First-principles data

[PBEsol+DMFT] cubic Ni2Zn3Ge (space group Fd-3m), substitutional Fe on the Ni site (FeNi), 1 in every 8 substituted: largest local d moment surviving at long times in the paramagnet = 0.625 μ_B, largest instantaneous d-shell magnetic moment = 1.764 μ_B
[PBEsol0] zinc-blende mercury(II) telluride: calculated widest band gap in the vicinity of the Fermi level = 0.805 eV, calculated energy of the lowest unoccupied state relative to the highest occupied state = 0.805 eV; vs experimental value: band gap = 0.0 eV (zincblende, 298 K, zero-gap, direct)
[r²SCAN] cubic RhZnSn (space group F-43m), substitutional Al on the Zn site (AlZn), 1 in every 8 substituted: energy of substitution = -0.7 eV
[HSE06+D3(BJ)] rhombohedral ThOHCl (space group R-3m), 2D sheet, 1-layer: electron affinity = 3.2 eV
[HSE06] tetragonal AgCu3Zn4 (space group P4/mmm), substitutional Ga on the Cu site (GaCu) (site 3 of 3), 1 in every 12 substituted: average DOS within approximately ±0.4 eV of the Fermi level = 0.214 states/eV per atom
[r2SCAN+D3(BJ)] tetragonal V5Mo3 (space group P4/mmm): average DOS within approximately ±0.4 eV of the Fermi level = 1.054 states/eV per atom
[BEEF-vdW] YScSn (space group P4/nmm), (001) surface, 8.1 Å film: calculated VBM–CBM gap = 0.0 eV
[PBEsol] monoclinic Na6CdGe2 (space group C2/m): bulk modulus K = 17 GPa
[HSE06] orthorhombic Ta3Nb2Fe (space group Cmmm) (remark: doubtful: it includes the strain energy of another functional's geometry): formation energy per atom = 0.1 eV atom⁻¹
[r²SCAN] inverse perovskite Sc3InN, substitutional Li on the In site (LiIn), 1 in every 8 substituted: average DOS within approximately ±0.4 eV of the Fermi level = 0.458 states/eV per atom
[r²SCAN] hexagonal TiHf5Zr3 (space group P-62m): calculated VBM–CBM gap = 0.0 eV
[HSE06] monoclinic ordered Mg0.4Cd0.4Zn0.2S (space group Cm): unit-cell parameter a = 13.36 Å, b-axis length = 4.026 Å, c-axis length = 9.883 Å
[SevenNet-l3i5 (machine-learned potential)] Zr2Ni2GeSb (space group I-42d): formation energy per atom = -0.7 eV atom⁻¹
[PBEsol] tetragonal Cr2Mn3Al(110) surface (space group P4/mmm), d_slab = 4.0 Å (remark: doubtful): workfunction = 4.8 eV
[r²SCAN] hexagonal V2CrB6 (space group P6/mmm), substitutional Ta on the vanadium site (Ta_V), 1 in every 12 substituted: energy of substitution = 0.4 eV
[r²SCAN] orthorhombic ZnSnAsSb (space group I2_12_12_1): unit-cell parameter a = 6.077 Å, b-axis length = 6.091 Å, c-axis length = 12.27 Å